First-principles data

Calculations on rutile TiO2 (P42/mnm) with GGA-PBE yield an incompressibility of 208 GPa. Experimentally, it has a bulk modulus of 215 GPa (rutile).

With GGA-PBEsol, we obtain for GaAlSb₂ (gallium aluminum antimonide) (P3m1, No. 156) an incompressibility of 53 GPa.

Calculations on rock-salt PbSe (Fm-3m) with GGA-PBE yield an incompressibility of 47 GPa. In the lab, PbSe (Fm-3m) shows a bulk modulus of 54 GPa (cubic, from elastic constants).

Calculations on Al₂As₃Ga₂Sb (Amm2, No. 38) with GGA-PBEsol yield an incompressibility of 65 GPa.